Calculations on Pd on Al's site in wurtzite AlN [P63mc] (net spin 2 μB at charge -1 and 1 μB at charge -2) with HSE06 (remark: such energies were too low in their lab check) yield a vertical PL energy, conduction band electron captured by the defect at q = -1 of 1.46 eV, a vertical photoionization energy for electron emission from charge state -2 of 2.75 eV, a photon energy of vertical emission on hole capture at charge -2, if radiative of 2.85 eV and a vertical photoionization energy for hole emission from charge state -1 of 4.13 eV.
With DD-r2SCAN, we obtain for Al-site La adjacent to an O vacancy (La_Al–V_O) in α-alumina [R-3c, no. 167] (M_tot = 1 μ_B at q = +3, M_tot = 0 μ_B at q = +2) (remark: such values missed their lab check) a vertical PL energy, conduction band electron captured by the defect at q = +3 of 7.10 eV and a vertical photoionization energy for hole emission from charge state +3 of 3.05 eV.
Calculations on Hf-site In adjacent to Hf-site Nb (In_Hf–Nb_Hf) in monoclinic hafnium oxide (M_tot = 0 μ_B at q = 0, M_tot = 1 μ_B at q = -1) with HISS (remark: the host also self-traps holes; such values missed their lab check) yield a photon energy of vertical emission on hole capture at charge -1, if radiative of 3.39 eV and a vertical photoionization energy for hole emission from charge state 0 of 5.41 eV.
With HISS, we obtain for a vacancy of O in rhombohedral LaAlO3 [R-3c] (net spin 1 μB at charge +1 and 0 μB at charge 0) (remark: such values missed their lab check) a vertical PL energy, conduction band electron captured by the defect at q = +1 of 0.50 eV, a vertical photoionization energy for electron emission from charge state 0 of 2.70 eV, a photon energy of vertical emission on hole capture at charge 0, if radiative of 3.46 eV and a vertical photoionization energy for hole emission from charge state +1 of 5.66 eV.
Calculations on a Ge vacancy (V_Ge) in rutile germanium dioxide (M_tot = 2 μ_B at q = -2, M_tot = 1 μ_B at q = -3) with r2SCAN (remark: such energies were too low in their lab check) yield a vertical PL energy, conduction band electron captured by the defect at q = -2 of 0.95 eV, a vertical photoionization energy for electron emission from charge state -3 of 2.18 eV, a photon energy of vertical emission on hole capture at charge -3, if radiative of 0.33 eV and a vertical photoionization energy for hole emission from charge state -2 of 1.56 eV.
With DD-r2SCAN, we obtain for Si-site C (C_Si) in β-silicon nitride (M_tot = 1 μ_B at q = +1, M_tot = 0 μ_B at q = 0) (remark: such values missed their lab check) a vertical PL energy, conduction band electron captured by the defect at q = +1 of 4.13 eV and a vertical photoionization energy for hole emission from charge state +1 of 2.82 eV.
With HISS, we obtain for O-site N (N_O) in zircon-type hafnium silicate (spin state with total moment 2 μB for defect charge +3 and 1 μB for defect charge +2, metastable form of the defect at charge +2) (remark: one charge is never the lowest (negative U); the same atoms are lower as another defect; the spin is unsure; such values missed their lab check) a vertical PL energy, conduction band electron captured by the defect at q = +3 of 3.84 eV, a vertical photoionization energy for electron emission from charge state +2 of 7.79 eV, a photon energy of vertical emission on hole capture at charge +2, if radiative of 0.41 eV and a vertical photoionization energy for hole emission from charge state +3 of 4.36 eV.
With DD-r2SCAN, we obtain for La-site Ni (Ni_La) in hexagonal lanthanum oxide (M_tot = 4 μ_B at q = +1, M_tot = 3 μ_B at q = 0) (remark: the same atoms are lower as another defect; such values missed their lab check) a vertical PL energy, conduction band electron captured by the defect at q = +1 of 3.59 eV and a vertical photoionization energy for electron emission from charge state 0 of 5.85 eV.
Calculations on Si-site Al (Al_Si) in zircon (ZrSiO4) (M_tot = 2 μ_B at q = +1, M_tot = 1 μ_B at q = 0) with DD-r2SCAN (remark: the same atoms are lower as another defect; such values missed their lab check) yield a vertical PL energy, conduction band electron captured by the defect at q = +1 of 5.48 eV and a vertical photoionization energy for hole emission from charge state +1 of 2.20 eV.
With HISS, we obtain for a Sc vacancy (V_Sc) in cubic scandium oxide [Ia-3, no. 206] (scandium site having 6 oxygen neighbours, mean distance 2.12 Å, excess of spin-up over spin-down worth 1 μB at charge 0 and 0 μB at charge -1) (remark: one charge is never the lowest (negative U); such values missed their lab check) a vertical PL energy, conduction band electron captured by the defect at q = 0 of 2.43 eV, a vertical photoionization energy for electron emission from charge state -1 of 5.81 eV, a photon energy of vertical emission on hole capture at charge -1, if radiative of 0.84 eV and a vertical photoionization energy for hole emission from charge state 0 of 4.22 eV.
With DD-r2SCAN, we obtain for Se on O's site in wurtzite ZnO [P63mc] (net spin 1 μB at charge +1 and 0 μB at charge 0) (remark: such values missed their lab check) a vertical PL energy, conduction band electron captured by the defect at q = +1 of 1.98 eV, a vertical photoionization energy for electron emission from charge state 0 of 3.21 eV, a photon energy of vertical emission on hole capture at charge 0, if radiative of 0.14 eV and a vertical photoionization energy for hole emission from charge state +1 of 1.37 eV.
With DD-r2SCAN, we obtain for Y-site Ni (Ni_Y) in cubic yttrium oxide [Ia-3, no. 206] (yttrium site having 6 oxygen neighbours, mean distance 2.28 Å, excess of spin-up over spin-down worth 1 μB at charge 0 and 2 μB at charge -1) (remark: the host also self-traps holes; such values missed their lab check) a photon energy of vertical emission on hole capture at charge -1, if radiative of 0.66 eV and a vertical photoionization energy for hole emission from charge state 0 of 3.07 eV.
Calculations on Ti-site Os (Os_Ti) in tetragonal strontium titanate (M_tot = 1 μ_B at q = +3, M_tot = 2 μ_B at q = +2) with HISS (remark: depends on the cell's size; may include a distortion of the host itself; such values missed their lab check) yield a vertical PL energy, conduction band electron captured by the defect at q = +3 of 1.95 eV, a vertical photoionization energy for electron emission from charge state +2 of 3.81 eV, a photon energy of vertical emission on hole capture at charge +2, if radiative of 0.25 eV and a vertical photoionization energy for hole emission from charge state +3 of 2.11 eV.
Calculations on Li on Ga's site next to interstitial F in wurtzite GaN [P63mc] (net spin 1 μB at charge 0 and 0 μB at charge -1) with r2SCAN (remark: the same atoms are lower as another defect; such energies were too low in their lab check) yield a vertical PL energy, conduction band electron captured by the defect at q = 0 of 1.21 eV and a vertical photoionization energy for hole emission from charge state 0 of 1.15 eV.
With HISS, we obtain for Ga-site Pd (Pd_Ga) in β-gallium oxide [C2/m, no. 12] (gallium site having 6 oxygen neighbours, mean distance 2.00 Å, excess of spin-up over spin-down worth 0 μB at charge +1 and 1 μB at charge 0) (remark: such values missed their lab check) a vertical PL energy, conduction band electron captured by the defect at q = +1 of 1.24 eV and a vertical photoionization energy for electron emission from charge state 0 of 3.96 eV.
Calculations on Zr-site Au (Au_Zr) in monoclinic zirconia [P2_1/c, no. 14] (M_tot = 0 μ_B at q = -1, M_tot = 1 μ_B at q = -2) with r2SCAN (remark: such energies were too low in their lab check) yield a vertical PL energy, conduction band electron captured by the defect at q = -1 of 0.35 eV and a vertical photoionization energy for electron emission from charge state -2 of 2.66 eV.
With r2SCAN, we obtain for O-site C adjacent to a H interstitial (C_O–H_i) in HfZrO4 (HZO) [Pc, no. 7] (2Hf+1Zr-coordinated O site (mean 2.11 Å), net spin polarization 1 μB in the +2 charge state and 0 μB in the +1 charge state, +1 state taken in its metastable configuration) (remark: it has rearranged away from the named sites; one charge is never the lowest (negative U); the host also self-traps holes; such energies were too low in their lab check) a photon energy of vertical emission on hole capture at charge +1, if radiative of 0.61 eV and a vertical photoionization energy for hole emission from charge state +2 of 2.67 eV.
Calculations on Ga-site Zn adjacent to an As vacancy (Zn_Ga–V_As) in GaAs (gallium arsenide) (M_tot = 0 μ_B at q = +2, M_tot = 1 μ_B at q = +1) with DD-r2SCAN (remark: one charge is never the lowest (negative U); such values missed their lab check) yield a vertical PL energy, conduction band electron captured by the defect at q = +2 of 0.51 eV and a vertical photoionization energy for hole emission from charge state +2 of 0.84 eV.
With DD-r2SCAN, we obtain for a vacancy adjacent to an O interstitial (V_Ge–O_i) in Ge (germanium) (M_tot = 0 μ_B at q = 0, M_tot = 1 μ_B at q = -1) (remark: such values missed their lab check) a vertical PL energy, conduction band electron captured by the defect at q = 0 of 0.37 eV, a vertical photoionization energy for electron emission from charge state -1 of 0.54 eV, a photon energy of vertical emission on hole capture at charge -1, if radiative of 0.16 eV and a vertical photoionization energy for hole emission from charge state 0 of 0.34 eV.
Calculations on C on O's site in MgO [Fm-3m] (net spin 0 μB at charge +6 and 1 μB at charge +5) with HSE06 (remark: it has rearranged away from the named sites; one charge is never the lowest (negative U); an unsure charge correction; such energies were too low in their lab check) yield a vertical PL energy, conduction band electron captured by the defect at q = +6 of 4.35 eV and a vertical photoionization energy for hole emission from charge state +6 of 2.19 eV.
Calculations on Ti-site Mg (Mg_Ti) in rutile (titanium dioxide) (M_tot = 1 μ_B at q = -1, M_tot = 0 μ_B at q = -2) with HISS (remark: one charge is never the lowest (negative U); depends on the cell's size; such values missed their lab check) yield a vertical PL energy, conduction band electron captured by the defect at q = -1 of 1.58 eV.
Calculations on B on C's site next to a vacancy of Si in 4H-SiC [P63mc] (on the hexagonal site of Si and the quasi-cubic site of C, net spin 0 μB at charge +3 and 1 μB at charge +2) with DD-r2SCAN (remark: it has rearranged away from the named sites; the spin is unsure; may be a broken-symmetry spin state; one charge is never the lowest (negative U); such values missed their lab check) yield a vertical PL energy, conduction band electron captured by the defect at q = +3 of 2.31 eV, a vertical photoionization energy for electron emission from charge state +2 of 3.05 eV, a photon energy of vertical emission on hole capture at charge +2, if radiative of 0.45 eV and a vertical photoionization energy for hole emission from charge state +3 of 1.20 eV.
With HISS, we obtain for B-site Ti (Ti_B) in cubic boron arsenide [F-43m, no. 216] (spin state with total moment 0 μB for defect charge +1 and 1 μB for defect charge 0, metastable form of the defect at charge 0) (remark: it has rearranged away from the named sites; such values missed their lab check) a vertical PL energy, conduction band electron captured by the defect at q = +1 of 1.29 eV, a vertical photoionization energy for electron emission from charge state 0 of 1.55 eV, a photon energy of vertical emission on hole capture at charge 0, if radiative of 0.60 eV and a vertical photoionization energy for hole emission from charge state +1 of 0.86 eV.
Calculations on substitutional Ag (Ag_C) in diamond (carbon) (M_tot = 2 μ_B at q = +1, M_tot = 3 μ_B at q = 0) with HSE06 (remark: the spin is unsure; such energies were too low in their lab check) yield a vertical PL energy, conduction band electron captured by the defect at q = +1 of 3.70 eV, a vertical photoionization energy for electron emission from charge state 0 of 4.01 eV, a photon energy of vertical emission on hole capture at charge 0, if radiative of 1.28 eV and a vertical photoionization energy for hole emission from charge state +1 of 1.59 eV.